Calculated properties

| Formula | Symmetry | measured | Method | Remark | Formation energy [eV/atom] |
|---|---|---|---|---|---|
| BaCaSr2Au8 | C2/m | - | BEEF-vdW | doubtful: it includes the strain energy of another functional's geometry | -0.7 |
| WPt2 | I4/mmm | - | r2SCAN+SOC | - | -0.2 |
| Al1 As2 B1 Ga1 In1 Sb2 | No. 6 | - | r²SCAN | - | -0.1 |
| Au1 O2 Y1 | No. 166 | - | RPA@r2SCAN | - | -2.4 |
| Cu2 In2 S5 Zn1 | No. 8 | - | r2SCAN+D3(BJ)-ATM | - | -0.7 |
| Cu2 In1 Y2 | No. 71 | - | PBEsol | - | -0.4 |
| Ga2BiSbSe8 | Cmmm | - | r²SCAN | - | -0.1 |
| Ca4Sn2Se5S | C2 | - | PBEsol | - | -1.5 |
| N1 Sn1 Ti2 | No. 166 | - | rVV10 | - | -1.0 |
| As3 B1 In4 P2 | No. 160 | - | LDA | doubtful: it includes the strain energy of another functional's geometry | 0.0 |
| Cu2 Ti1 Y1 | No. 123 | - | PET-OMat-S (machine-learned potential) | - | -0.1 |
| Cs3 Cu2 P2 Rb1 | No. 6 | - | PET-MAD-S 1.6 (machine-learned potential) | - | -0.4 |
| C4 Nb1 Ti4 | No. 87 | - | r²SCAN | - | -0.9 |
| Al1 Ga1 Pt5 | No. 123 | - | PET-OMat-S (machine-learned potential) | - | -0.5 |
| Mo1 Ta4 | No. 87 | - | PET-OMAD-S (machine-learned potential) | - | -0.1 |
| Al1 As4 B1 Ga2 | No. 111 | - | PET-OMat-S (machine-learned potential) | - | -0.2 |
| Ca1 O8 Pd1 V2 | No. 147 | - | r2SCAN+D3(BJ)-ATM | - | -2.1 |
| Ni3Si (trinickel silicide) | No. 221 | formation enthalpy = -35.5 kcal/mol, or -0.385 eV/atom (298 K) | LDA | - | -0.5 |
| Ca1 Li1 Ni2 Zn2 | No. 164 | - | r²SCAN | - | -0.1 |
| Al4 As3 Ga1 P2 | No. 160 | - | PBEsol | - | -0.5 |
| Ba4 Po3 S1 | No. 221 | - | r²SCAN | - | -1.9 |
| Ba3 Ni4 Pt4 Sr1 | No. 25 | - | LDA | doubtful: it includes the strain energy of another functional's geometry | -0.4 |
| SrAu2CuSn | I-4m2 | - | PET-MAD-S 1.6 (machine-learned potential) | - | -0.4 |
| F5 Se2 Si1 | No. 12 | - | r2SCAN+D4 | doubtful: it includes the strain energy of another functional's geometry | -2.3 |
| Ru1 Ti2 V2 | No. 166 | - | PBEsol | - | -0.2 |
| Al4Se4BrClI2 | P1 | - | MACE-MPA-0+D3(BJ) (machine-learned potential) | - | -1.0 |
| Au1 Pt1 W1 | No. 107 | - | HSE06 | - | 0.0 |
| Ag2 Ba1 Mg1 | No. 166 | - | r2SCAN+SOC | - | -0.2 |
| In1 Lu2 S3 Sc6 | No. 12 | - | HSE06 | - | -1.1 |
| Al2 Sc1 Sr1 | No. 38 | - | PBEsol | - | -0.2 |
| SbAlSe3 | R3m | - | r2SCAN+D3(BJ) | - | -0.6 |
| Ge2 Se3 | No. 148 | - | r2SCAN+rVV10 | - | -0.1 |